Calculated properties

Formula & Space group & System & Functional & Remark & Result \\
\hline
hexagonal rhenium (Re) & #194 & vacancy-mediated migration of K, occupying the Re lattice site, associated with a missing Re atom & RPBE on r²SCAN geometries & not checked against measurements & barrier to long-range 3D migration 2.33 eV; highest transition-state energy among the impurity hops, referenced to the ground-state impurity–vacancy complex 2.33 eV \\
thermal three-pulse ALD of Ru on Ru(10$\bar{1}$5): Ru(PhEt)(chd) first, O$_{2}$ second, H$_{2}$ third & - & doses: 10 Pa for 2 s then 100 Pa for 10 s then 100 Pa for 10 s, with 5 s purges, PhEt: ethylbenzene, chd: 1,3-cyclohexadiene & a mean-field microkinetic model on optB88-vdW//rev-vdW-DF2 (worse than guessing on published processes) & this model missed its lab check; every site acts as a step edge in the model; the precursor already loosens a ligand as it lands; the model has no sink for the precursor's carbon, so any that stays limits growth & lowest deposition temperature within the ALD window, scanned from 50 to 400 °C 50 °C \\
Cr adatom on θ-TaN(0001) with 1 ML NH at the next N sites & - & - & transition-state theory on r²SCAN+rVV10 & this method missed its lab check on barriers; the program warned about an electronic state; the slab's magnetism may be an artefact; an idealized termination; the prefactor is assumed, and may be tenfold off & single-path hopping rate in the most favorable direction at 25 °C 2e-05 s⁻¹; single-path hopping rate in the most favorable direction at 100 °C 0.082 s⁻¹; single-path hopping rate in the most favorable direction at 250 °C 1200 s⁻¹; single-path hopping rate in the most favorable direction at 400 °C 250000 s⁻¹ \\
reaction Cu(acac)2* → Cu(acac)* + acac* on Al-terminated θ-CuAl2(001) precovered with 1.1 acac per nm² & - & 1.83 nm² cell, acac: acetylacetonate & RPBE//rev-vdW-DF2 & it may split as it lands; the saddle has no imaginary mode on a rigid slab & activation energy (E$_{a}$) relative to the adsorbed reactant state 0.04 eV \\